rock-salt PbTe (space group Fm-3m), -1% uniaxial strain along [001]; DFT (PBE); crystal density 7.916 g/cc; mean nearest-neighbour (NN) spacing 3.252 Å; shortest Te nearest-neighbour distance 3.252 Å; longest center-to-vertex distance in the Te coordination polyhedron 3.286 Å; mean transverse strain ε<sub>trans</sub> 0.051 %; vs experimental value: unstrained PbTe (altaite, Fm-3m): density 8.15 g/cm³ (298 K)